Calculated properties

La₃Si₂O₈Cl (C2/c) by DFT-r2SCAN → electric field gradient V_zz at Si -1.67 ×10²¹ V/m², EFG asymmetry parameter η at the Si site 0.39, electric field gradient V_zz at Cl -2.80 ×10²¹ V/m², EFG asymmetry parameter η at the Cl site 0.13, abs(C_Q) for Cl 5.53 MHz, highest nuclear quadrupole resonance frequency of chlorine 2.77 MHz
Ca2In3Sn3 (Pmmm) by DFT-r2SCAN → electric field gradient V_zz at Ca 0.52 ×10²¹ V/m², EFG asymmetry parameter η at the Ca site 0.12, abs(C_Q) for Ca 0.509 MHz, highest nuclear quadrupole resonance frequency of calcium 0.109 MHz
RbAg2CuTe2 (C2/m) by r²SCAN+rVV10 → electric field gradient V_zz at Rb 1.78 ×10²¹ V/m², EFG asymmetry parameter η at the Rb site 0.99, abs(C_Q) for Rb 5.74 MHz, highest nuclear quadrupole resonance frequency of rubidium 3.30 MHz, electric field gradient V_zz at Cu 6.60 ×10²¹ V/m², EFG asymmetry parameter η at the Cu site 0.26
La₈Sb₃PTe₄ (R3̄m) by r²SCAN+rVV10 → electric field gradient V_zz at Sb 1.42 ×10²¹ V/m², EFG asymmetry parameter η at the Sb site 0.28, abs(C_Q) for Sb 18.6 MHz, highest nuclear quadrupole resonance frequency of antimony 5.51 MHz, electric field gradient V_zz at P 0.41 ×10²¹ V/m², EFG asymmetry parameter η at the P site 0.00
Cs₃SrPu₂Br₉ (P3̄m1) by r²SCAN+U → electric field gradient V_zz at Sr -0.24 ×10²¹ V/m², EFG asymmetry parameter η at the Sr site 0.00, abs(C_Q) for Sr 1.76 MHz, highest nuclear quadrupole resonance frequency of strontium 0.293 MHz
CsK₂CuO₂ (I4/mmm) by DFT-r2SCAN → electric field gradient V_zz at Cs -13.0 ×10²¹ V/m², EFG asymmetry parameter η at the Cs site 0.00, abs(C_Q) for Cs 1.08 MHz, highest nuclear quadrupole resonance frequency of cesium 0.232 MHz, electric field gradient V_zz at K 5.89 ×10²¹ V/m², EFG asymmetry parameter η at the K site 0.00
EuPd2Ge (Pnma) by DFT-r2SCAN → electric field gradient V_zz at Eu 9.79 ×10²¹ V/m², EFG asymmetry parameter η at the Eu site 0.54, abs(C_Q) for Eu 214 MHz, highest nuclear quadrupole resonance frequency of europium 61.0 MHz, electric field gradient V_zz at Pd 6.92 ×10²¹ V/m², EFG asymmetry parameter η at the Pd site 0.78
LaTiTaGe2 (I-4m2) by DFT-r2SCAN → electric field gradient V_zz at Ge 9.96 ×10²¹ V/m², EFG asymmetry parameter η at the Ge site 0.10, abs(C_Q) for Ge 47.2 MHz, highest nuclear quadrupole resonance frequency of germanium 7.86 MHz
monoclinic CoSb₂ (P2₁/c) by DFT-r2SCAN → electric field gradient V_zz at Co -2.92 ×10²¹ V/m², EFG asymmetry parameter η at the Co site 0.81, abs(C_Q) for Co 29.6 MHz, highest nuclear quadrupole resonance frequency of cobalt 5.91 MHz
NiMn₃Am₄O₁₂ (P1̄) by r²SCAN+U → electric field gradient V_zz at Ni 2.29 ×10²¹ V/m², EFG asymmetry parameter η at the Ni site 0.71, abs(C_Q) for Ni 8.98 MHz, highest nuclear quadrupole resonance frequency of nickel 4.85 MHz
YRh4ZnIn2 (P4/mmm) by DFT-r2SCAN → electric field gradient V_zz at Y 0.80 ×10²¹ V/m², EFG asymmetry parameter η at the Y site 0.00, electric field gradient V_zz at Rh -2.09 ×10²¹ V/m², EFG asymmetry parameter η at the Rh site 0.12, electric field gradient V_zz at Zn 0.27 ×10²¹ V/m², EFG asymmetry parameter η at the Zn site 0.00
Sc₂PtCu₂AuAl₂ (P4̄m2) by DFT-r2SCAN → electric field gradient V_zz at Sc -0.67 ×10²¹ V/m², EFG asymmetry parameter η at the Sc site 0.84, abs(C_Q) for Sc 3.58 MHz, highest nuclear quadrupole resonance frequency of scandium 0.710 MHz, electric field gradient V_zz at Al -0.33 ×10²¹ V/m², EFG asymmetry parameter η at the Al site 0.64
Ca₃AlSb₃ (Pnma) by r²SCAN+rVV10 → electric field gradient V_zz at Al -0.191 ×10²¹ V/m², EFG asymmetry parameter η at the Al site 0.98, abs(C_Q) for Al 0.678 MHz, highest nuclear quadrupole resonance frequency of aluminum 0.180 MHz
Y2MgPtO6 (R3) by DFT-r2SCAN → electric field gradient V_zz at Mg 0.35 ×10²¹ V/m², EFG asymmetry parameter η at the Mg site 0.00, abs(C_Q) for Mg 1.69 MHz, highest nuclear quadrupole resonance frequency of magnesium 0.506 MHz
CsRbSn2Bi2 (P3m1) by r²SCAN+rVV10 → electric field gradient V_zz at Cs -7.63 ×10²¹ V/m², EFG asymmetry parameter η at the Cs site 0.00, abs(C_Q) for Cs 0.633 MHz, highest nuclear quadrupole resonance frequency of cesium 0.136 MHz, electric field gradient V_zz at Rb -2.26 ×10²¹ V/m², EFG asymmetry parameter η at the Rb site 0.00
Pd₃CuGa (Cmcm) by DFT-r2SCAN → electric field gradient V_zz at Cu -1.09 ×10²¹ V/m², EFG asymmetry parameter η at the Cu site 0.01, abs(C_Q) for Cu 5.82 MHz, highest nuclear quadrupole resonance frequency of copper 2.91 MHz, electric field gradient V_zz at Ga -0.67 ×10²¹ V/m², EFG asymmetry parameter η at the Ga site 0.08
Sr₂Pd₃Zn₂ (C2/m) by DFT-r2SCAN → electric field gradient V_zz at Sr 7.23 ×10²¹ V/m², EFG asymmetry parameter η at the Sr site 0.84, abs(C_Q) for Sr 53.3 MHz, highest nuclear quadrupole resonance frequency of strontium 8.36 MHz, electric field gradient V_zz at Zn 6.68 ×10²¹ V/m², EFG asymmetry parameter η at the Zn site 0.36
Ti₂NbRh₂Al₅ (P4/mbm) by DFT-r2SCAN → electric field gradient V_zz at Ti -6.13 ×10²¹ V/m², EFG asymmetry parameter η at the Ti site 0.84, abs(C_Q) for Ti 36.6 MHz, highest nuclear quadrupole resonance frequency of titanium 7.26 MHz, electric field gradient V_zz at Nb 4.11 ×10²¹ V/m², EFG asymmetry parameter η at the Nb site 0.00
In₂TeS₂ (I4₁md) by r²SCAN+rVV10 → electric field gradient V_zz at S -4.14 ×10²¹ V/m², EFG asymmetry parameter η at the S site 0.30, abs(C_Q) for S 6.95 MHz, highest nuclear quadrupole resonance frequency of sulfur 3.53 MHz
RbNa₂LaCl₆ (R3) by r²SCAN+rVV10 → electric field gradient V_zz at Rb 2.95 ×10²¹ V/m², EFG asymmetry parameter η at the Rb site 0.00, abs(C_Q) for Rb 9.53 MHz, highest nuclear quadrupole resonance frequency of rubidium 4.76 MHz, electric field gradient V_zz at La 2.61 ×10²¹ V/m², EFG asymmetry parameter η at the La site 0.00
ordered ScIn₀.₇₅Al₀.₂₅ (P4/mmm) by DFT-r2SCAN → electric field gradient V_zz at Al -2.56 ×10²¹ V/m², EFG asymmetry parameter η at the Al site 0.00, abs(C_Q) for Al 9.06 MHz, highest nuclear quadrupole resonance frequency of aluminum 2.72 MHz
Cu₂ZnO₃ (Pmmn) by r²SCAN+U → electric field gradient V_zz at Cu -9.45 ×10²¹ V/m², EFG asymmetry parameter η at the Cu site 0.08, abs(C_Q) for Cu 50.2 MHz, highest nuclear quadrupole resonance frequency of copper 25.2 MHz, electric field gradient V_zz at Zn -4.49 ×10²¹ V/m², EFG asymmetry parameter η at the Zn site 0.06
Sc13In2 (P-1) by DFT-r2SCAN → electric field gradient V_zz at In -3.59 ×10²¹ V/m², EFG asymmetry parameter η at the In site 0.62, abs(C_Q) for In 67.0 MHz, highest nuclear quadrupole resonance frequency of indium 10.8 MHz
Ba₃LaAg₄ (P4/mmm) by DFT-r2SCAN → electric field gradient V_zz at La 7.51 ×10²¹ V/m², EFG asymmetry parameter η at the La site 0.00, abs(C_Q) for La 37.4 MHz, highest nuclear quadrupole resonance frequency of lanthanum 8.02 MHz
ordered Hf₀.₂₅Zr₀.₇₅W₂ (R3m) by DFT-r2SCAN → electric field gradient V_zz at Hf -0.25 ×10²¹ V/m², EFG asymmetry parameter η at the Hf site 0.00, abs(C_Q) for Hf 20.7 MHz, highest nuclear quadrupole resonance frequency of hafnium 4.44 MHz
LiMnSb (P4/nmm) by DFT-r2SCAN → electric field gradient V_zz at Li -0.02 ×10²¹ V/m², EFG asymmetry parameter η at the Li site 0.00, abs(C_Q) for Li 0.019 MHz, highest nuclear quadrupole resonance frequency of lithium 0.009 MHz, electric field gradient V_zz at Mn 1.14 ×10²¹ V/m², EFG asymmetry parameter η at the Mn site 0.00
Ca4PS2 (Cmcm) by r²SCAN+rVV10 → electric field gradient V_zz at P 3.80 ×10²¹ V/m², EFG asymmetry parameter η at the P site 0.98, electric field gradient V_zz at S -0.41 ×10²¹ V/m², EFG asymmetry parameter η at the S site 0.47, abs(C_Q) for S 0.680 MHz, highest nuclear quadrupole resonance frequency of sulfur 0.352 MHz
Nb5RuPt4 (P4/mmm) by DFT-r2SCAN → electric field gradient V_zz at Ru 6.28 ×10²¹ V/m², EFG asymmetry parameter η at the Ru site 0.00, abs(C_Q) for Ru 69.8 MHz, highest nuclear quadrupole resonance frequency of ruthenium 20.9 MHz
Fe₃Si (Pm3̄m) by DFT-r2SCAN → electric field gradient V_zz at Fe -5.71 ×10²¹ V/m², EFG asymmetry parameter η at the Fe site 0.00, electric field gradient V_zz at Si 0.00 ×10²¹ V/m²
In₄SnS₇ (Pmn2₁) by r²SCAN+rVV10 → electric field gradient V_zz at Sn -13.8 ×10²¹ V/m², EFG asymmetry parameter η at the Sn site 0.20
TlCaCuCl₄ (P2₁/m) by r²SCAN+rVV10 → electric field gradient V_zz at Tl -11.2 ×10²¹ V/m², EFG asymmetry parameter η at the Tl site 0.33, electric field gradient V_zz at Ca 2.05 ×10²¹ V/m², EFG asymmetry parameter η at the Ca site 0.98, abs(C_Q) for Ca 2.03 MHz, highest nuclear quadrupole resonance frequency of calcium 0.390 MHz
Ca₂YNbO₆ (C2/m) by DFT-r2SCAN → electric field gradient V_zz at Ca -2.89 ×10²¹ V/m², EFG asymmetry parameter η at the Ca site 0.63, abs(C_Q) for Ca 2.85 MHz, highest nuclear quadrupole resonance frequency of calcium 0.585 MHz, electric field gradient V_zz at Y -4.96 ×10²¹ V/m², EFG asymmetry parameter η at the Y site 0.50